Computed values

When K2Pt in Fm-3m is calculated with PBEsol, the G_Hill is 7.85 GPa, the polycrystalline Young's modulus (Hill) is 20.39 GPa, the elastic stiffness c11 is 30.27 GPa, the elastic stiffness c12 is 10.15 GPa and the elastic stiffness c44 is 6.65 GPa.

We ran LDA on B2NP in P-4m2, no. 115 (remark: without LO-TO splitting) and found that its maximum zone-center phonon frequency (no LO-TO splitting) is 923 cm^-1.